Calculated properties

Y2AsN (P4/mmm) / PET-OMat-S (machine-learned potential) (remark: doubtful: the cell and its end members may not have kept one structure) / ΔE$_{mix}$ vs. Fm$\bar{3}$m YN and Fm$\bar{3}$m YAs: 449.4 meV atom⁻¹
Y$_4$As$_3$N (Pm$\bar{3}$m, cubic) / HSE06 (remark: doubtful: the cell and its end members may not have kept one structure) / ΔE$_{mix}$ vs. Fm$\bar{3}$m YN and Fm$\bar{3}$m YAs: 324.0 meV atom⁻¹